First-principles data

crystal	space group	system	method	remark	relaxation energy in charge state +3, from the equilibrium geometry of charge state +2 [eV]	Huang-Rhys parameter for charge state +3, from the relaxed geometry of charge state +2	ħω_eff, charge state q = +3, along the +3/+2 configuration coordinate [meV]	relaxation energy in charge state +2, from the equilibrium geometry of charge state +3 [eV]	Huang-Rhys parameter for charge state +2, from the relaxed geometry of charge state +3	ħω_eff, charge state q = +2, along the +3/+2 configuration coordinate [meV]
monoclinic HfO₂	P2₁/c	Se at the O position (SeO), 3-fold Hf-coordinated O site, mean distance 2.08 Å, total magnetic moment 1 μB for q = +3 and 0 μB for q = +2	HISS	it has rearranged away from the named sites; one charge is never the lowest (negative U); such values missed their lab check	1.24	37	29	1.24	44	24